Computed values

Compound; Space group; System; Method; Remark; Result; observed
ScInN2; R-3m; -; HSE06; -; computed band gap 3.06 eV; -
cubic NaCa4B3N6; Im-3m, #229; -; DD-RSH-CAM; -; computed smallest direct gap 4.656 eV; -
Cs2K2OBr2; I4/mmm; -; PBEsol; -; static dielectric constant 7.8; -
tetragonal Fe3GaSi2; P4/mmm, #123; -; HISS; -; volume 10.2 Å³ per atom; -
CaIr2SiGe; I4mm; +1% biaxial strain in the (100) plane; r2SCAN; -; "lattice constant c 10.27 Å; density 9.965 g/cm³; mean distance to the nearest neighbour 2.550 Å; shortest distance from Si to its first shell of neighbours 2.361 Å; longest distance from Si to its first shell of neighbours 2.596 Å; strain normal to the (100) plane -0.625 %"; -
hexagonal ZnO (zinc oxide); P6_3/m, #176; -; GW (G0W0 from HSE06); -; computed smallest direct gap 3.410 eV; ZnO (wurtzite, P63mc): band gap 3.37 eV
rhombohedral CdZn4S2Te3; R3m, #160; +1.6% biaxial strain in the (10-10) plane; r2SCAN; -; lowest optical phonon at the zone centre (negative if imaginary) 28.86 cm⁻¹; -
tetragonal Ti2Li; I4/mmm, #139; -; r2SCAN+SOC; -; volume 18.5 Å³ per atom; -
monoclinic Al2Se2S; Cm, #8; on the lattice of Ga2Se2S; mTASK; -; computed band gap 3.85 eV; -
rhombohedral HgGeSb2; R-3m, #166; -; r2SCAN; -; volume 25.4 Å³ per atom; -
orthorhombic K5H4F; Immm, #71; -; r2SCAN; -; static dielectric constant 6.9; -
tetragonal FeTaO4 (iron(III) tantalate); I-4m2, #119; -3.6% biaxial strain in the (001) plane, other dimensions held; PBEsol+DMFT; -; "largest lasting moment of a d shell in the paramagnet 4.655 μB; largest instantaneous moment of a d shell 4.687 μB"; -
tetragonal Cu4Sn; I4/m, #87; -1.6% biaxial strain in the (001) plane; r2SCAN; -; "density of states within about 0.2 eV of the Fermi level 0.252 states/eV per atom; energy relative to the unstrained cell 2.992 meV/atom; mean in-plane stress, positive in tension -2.511 GPa"; -
orthorhombic Ag8CuNi; Cmmm, #65; -3% biaxial strain in the (001) plane; r2SCAN; -; volume 15.6 Å³ per atom; -
orthorhombic Fe3MnB2; Fmm2, #42; -; HISS; -; "density of states within about 0.4 eV of the Fermi level 0.273 states/eV per atom; spin polarisation near the Fermi level -19.80 %; largest spin moment on one atom 3.658 μB"; -
cubic InCu4Sn; F-43m, #216; -; PET-OMat-S (machine-learned potential); without LO-TO splitting; highest zone-center phonon frequency 265 cm⁻¹; -
BaAg2SiSe4; I-42m; +0.5% biaxial strain in the (001) plane; HISS; -; computed band gap 1.66 eV; unstrained BaAg2SiSe4 (tetragonal, I-42m): band gap 1.83 eV
CsH2As; C2; -; PBEsol; -; bulk modulus 13 GPa; -
orthorhombic Pt5Pd; Cmmm, #65; +1.5% shear strain between [001] and [100]; r2SCAN; without LO-TO splitting; highest zone-center phonon frequency 200 cm⁻¹; -
monoclinic Zn8AgAu; P2/m, #10; on the lattice of Ni8AgAu; SevenNet-l3i5 (machine-learned potential); without LO-TO splitting; highest zone-center phonon frequency 324 cm⁻¹; -
hexagonal ordered Ba0.5Sr0.5; P6_3/mmc, #194; -; HSE06; doubtful: it includes the strain energy of another functional's geometry; formation energy 0.02 eV per atom; -
orthorhombic ordered In0.25Al0.75Sb; Pmm2, #25; +0.8% uniaxial strain along [100]; PBE0; -; computed band gap 2.10 eV; -
HfPtPdZn; I-4m2; -; PET-OMAD-S (machine-learned potential); -; "shear modulus (Hill average) 44.44 GPa; Young's modulus (Hill average) 122.8 GPa; elastic constant C11 184.1 GPa; elastic constant C12 160.8 GPa; elastic constant C13 165.2 GPa; elastic constant C33 235.8 GPa"; -
orthorhombic HfZrTa2N4; Pmm2, #25; -; LDA; -; density of states within about 0.2 eV of the Fermi level 0.307 states/eV per atom; -